First-principles data

HSE06 ΔSCF on r2SCAN geometries predicts that an In atom (neighbours O at 2.00, 2.07, 2.09 and 2.16 Å; nearest metal Zn at 3.13 Å; 2.24 Å from the defect) at an O vacancy (charge +2; the missing O was bonded to 2 In and 1 Zn; nearest metals Zn at 2.1 Å, In at 2.2 Å, In at 2.4 Å, Ga at 3.1 Å and Ga at 3.4 Å) in amorphous InGaZnO4 (remark: not checked against measurements; a learned potential made the glass; without the cell's charged background, about 0.2 eV higher per unit of positive charge) has an In 3d core-level binding energy shift relative to the In average in the defect-free film of 0.48 eV.